LiScAuAl (F-43m), Yb substituting for Sc, 1 in 8 by PBEsol (remark: doubtful) -> substitution energy E_sub 0.55 eV
tetragonal Ru6CoCuAl8 (P4/mmm), Au atom occupying a Co lattice site, 1-in-4 replacement by r2SCAN -> substitution energy E_sub -0.43 eV
rhombohedral Zr2TiVN4 (R3m), Cr atom occupying a vanadium lattice site, 1-in-4 replacement by r2SCAN+rVV10 (remark: doubtful: it includes the strain energy of another functional's geometry) -> substitution energy E_sub 0.05 eV
cubic double perovskite Sr2AlTaO6, Cd atom occupying a Ta lattice site, 1-in-4 replacement by HSE06 (remark: doubtful: it includes the strain energy of another functional's geometry) -> substitution energy E_sub 14.85 eV
orthorhombic YNi5B2 (Immm), Zr atom occupying an Y lattice site, 1-in-4 replacement by MACE-MPA-0 (machine-learned potential) -> substitution energy E_sub 0.15 eV
In2BiSbTe4 (P2/m), Se substituting for Te (next to 2 Bi, 3 In and 1 Sb), 1 in 16 by SevenNet-l3i5+D3(BJ) (machine-learned potential) -> substitution energy E_sub -0.22 eV
tetragonal InGa3P2As2 (P-4m2), N atom occupying a P lattice site, 1-in-8 replacement by HSE06 -> substitution energy E_sub 1.69 eV
InAl5As6 (C2), Ga substituting for In, 1 in 4 by SevenNet-0 (machine-learned potential) -> substitution energy E_sub -0.26 eV
trigonal IrPt2 (P-3m1), Ru atom occupying an Ir lattice site, 1-in-9 replacement by SCAN+rVV10 (remark: doubtful: it includes the strain energy of another functional's geometry) -> substitution energy E_sub -0.40 eV
orthorhombic GaAl2BAs4 (Pmm2), Ge atom occupying a Ga lattice site, 1-in-4 replacement by PBEsol -> substitution energy E_sub 1.22 eV
tetragonal YZn6Ga2 (P4/mmm), La atom occupying an Y lattice site, 1-in-4 replacement by HSE06 (remark: doubtful) -> substitution energy E_sub -0.38 eV
D022 TiAl3, Sb atom occupying an Al lattice site (site 1 of 2), 1-in-27 replacement by AM05 (remark: doubtful: it includes the strain energy of another functional's geometry) -> substitution energy E_sub 0.44 eV
monoclinic Ca6Si2O (P21/c), Hf atom occupying a Ca lattice site (site 1 of 3), 1-in-24 replacement by HSE06 -> substitution energy E_sub 1.78 eV
monoclinic MgHg3ZnTe5 (Cm), I atom occupying a Te lattice site (site 3 of 5), 1-in-15 replacement by SOGGA (remark: doubtful: it includes the strain energy of another functional's geometry) -> substitution energy E_sub 0.43 eV
triclinic Ta7VC8 (P-1), N atom occupying a C lattice site (site 4 of 4), 1-in-16 replacement by HSE06 -> substitution energy E_sub -1.01 eV
orthorhombic BaSc2Te4 (Cmcm), Zr atom occupying a Sc lattice site, 1-in-8 replacement by r2SCAN -> substitution energy E_sub 1.21 eV
tetragonal Mn2Co5Ni (I4/mmm), Li atom occupying a Mn lattice site, 1-in-8 replacement by PBEsol (remark: doubtful: it relaxed to a cell whose proportions differ from the given one's by over 8%) -> substitution energy E_sub 0.53 eV
PtNi5Ga2 (I4/mmm), Cu substituting for Pt, 1 in 4 by PET-OMat-S (machine-learned potential) -> substitution energy E_sub 0.35 eV
orthorhombic ScInN2 (Pmc21), Sn atom occupying a Sc lattice site, 1-in-8 replacement by r2SCAN+D3(BJ) -> substitution energy E_sub 4.58 eV
monoclinic Ga3Al2N4P (Cm), Hg atom occupying an Al lattice site (site 1 of 2), 1-in-6 replacement by PBEsol -> substitution energy E_sub 4.45 eV
monoclinic Pb2OClI (C2/m), S atom occupying an O lattice site, 1-in-6 replacement by r2SCAN -> substitution energy E_sub 1.56 eV
trigonal Co2AlSi2 (P-3m1), Zn atom occupying a Co lattice site, 1-in-12 replacement by MS-B86bl (remark: doubtful: it includes the strain energy of another functional's geometry) -> substitution energy E_sub 2.00 eV
Cs3HSe2O8 (C2/m), Rb substituting for Cs (9-fold site), 1 in 6 by PBEsol -> substitution energy E_sub 0.15 eV
In4Al2P3As3 (P3m1), Si substituting for Al (site 1 of 2), 1 in 8 by PBEsol -> substitution energy E_sub 1.52 eV